Computed values

formula	space group	system	method	remark	hole effective mass (harmonic mean over directions) [m₀]
Cs4ZnCdSb2H2	Pm	+1% uniaxial strain along [001]	DFT-r2SCAN	doubtful	0.403
Ba2ZnSeO6	R-3m	-	DFT-PBEsol	doubtful	1.968
Y2ZnCu2S5	Cm, No. 8	-	DFT-r2SCAN	-	1.167
C6H4S4	P21/c, No. 14	at 1.5 GPa	rVV10	-	1.765